According to r²SCAN+rVV10, polar orthorhombic (Pca21) Hf0.5Zr0.5O2 with V on 6.25% of the cation sites and N on 3.12% of the anion sites (stress-free, one quasi-random Hf15Zr15V2O62N2 cell) has an effective coordination number of V of 3.8, a mean bond length of V of 1.830 Å, an effective coordination number of Hf of 6.6, a mean bond length of Hf of 2.126 Å, an effective coordination number of Zr of 6.6 and a mean bond length of Zr of 2.140 Å.